Q: What does r²SCAN give for Nb(Ti) in L12 TiPd3 (Pm-3m) (1 out of 8)?
A: The ΔE_sub is 1.42 eV.

Q: What does GGA-PBEsol give for Pd(Ir) (13-fold site) in Ir3 Si1 (I4/mcm) (1 out of 24)?
A: The DOS within ~0.4 eV of EF is 0.585 states/eV per atom.

Q: What does optPBE-vdW give for a (101) film of VCu2 (about 10 Å thick ({331} on the underlying cubic axes), with Au for the outermost Cu)?
A: The DOS within ~0.2 eV of EF is 0.943 states/eV per atom, the spin polarisation of the electronic states near the Fermi level is -1.41 % and the maximum site-projected spin moment is 0.436 μ_B.

Q: What does Stillinger-Weber (force field) give for Cd2 S1 Se3 Te2 Zn4 (Cm)?
A: The GH is 32.32 GPa, the Hill-averaged Young's modulus is 83.51 GPa, the highest phonon frequency at q = 0 for the cell used in the calculation is 410.1 cm⁻¹, the mixing enthalpy with respect to Cm Cd2Zn4STe5 and Cm Cd2Zn4SSe5 is -0.001 meV/atom, the Poisson's ratio (Voigt–Reuss–Hill average) is 0.292 and the isotropic aggregate VP is 4.506 km/s.

Task: estimate the r²SCAN result for the (101) surface plane of Ir8 Pt1 (I4/mmm) (3.5 Å thick film).
Answer: DOS within ~0.2 eV of EF 1.303 states/eV per atom

Task: estimate the LDA result for neutral V(Cu) (14-fold site) in Al2 Cu3 Zn1 (Imma) (24-atom simulation cell).
Answer: DOS within ~0.4 eV of EF 0.196 states/eV per atom

Task: estimate the GGA-PBEsol result for a neutral Co vacancy (site 2 of 5) in NbWRuCo5 (Pmm2) (32-atom cell, from the pure elements).
Answer: defect formation energy 2.32 eV

Task: estimate the r²SCAN result for the (001) surface plane of rutile VO2 (P4_2/mnm) (4.2 Å thick film).
Answer: magnetic moment 0.11 Bohr magnetons per atom

Q: What does HSE06 give for C substituting for O (site 3 of 3) in CaV2O6 (C2/m) (1 in 18)?
A: The computed largest eigenvalue gap in the neighborhood of the Fermi level is 2.446 eV, the computed E_LUMO − E_HOMO is 2.446 eV and the total magnetic moment per cell is 2 μ_B.

Task: estimate the HSE03 result for the (010) surface of NbFeGe (Pnma) (7.6 Å film).
Answer: magnetic moment 0.84 Bohr magnetons per atom

Task: estimate the GGA-PBEsol result for neutral V(C) in C1 Fe2 Ga2 Y1 (P4/mmm) (relative to the pure elements, supercell of 24 atoms).
Answer: defect formation energy 0.39 eV

Q: What does GGA-PBEsol give for Mn(W) in h-WO3 (P6/mmm) (11.1% Mn-doped) (remark: doubtful: the moment doesn't fit the electron count, so bands are partly filled on this k-mesh)?
A: The total magnetic moment per cell is 2.78 μ_B and the maximum site-projected spin moment is 1.571 μ_B.

Task: estimate the r²SCAN result for a two-dimensional structure of ordered ReS0.5Se0.5Te (P-1) (3 layers thick).
Answer: VBM depth below vacuum 5.05 eV

Task: estimate the r²SCAN result for the (10-10) surface of Mg4Au3In (R-3m) (5.4 Å film).
Answer: average nearest-neighbor distance 2.760 Å, slab thickness between the outermost nuclei 3.908 Å and minimum distance between any two atoms 2.690 Å

Q: What does PET-OMat-S (machine-learned potential) give for Fe1 Pd1 Zr2 (P4/mmm) (remark: doubtful: it relaxed to a cell whose proportions differ from the given one's by over 8%)?
A: The lowest ω_opt(Γ) (< 0 if imaginary) is 90.17 cm⁻¹.

Q: What does LDA give for PtN2 (Pa-3)?
A: The electron effective mass m* is 0.76 mₑ.